Computed values

crystal & symmetry & case & method & interatomic distance of the most elongated Ni-Si neighbor pair at 12.5% strain in tension [Å] & interatomic distance of the most elongated Ni-Si neighbor pair at 15% strain in tension [Å] \\
\hline
nickel disilicide & Fm-3m, no. 225 & fluorite lattice, pulled along [110], free to deform laterally and in shear & r2SCAN & 2.461 & 2.497 \\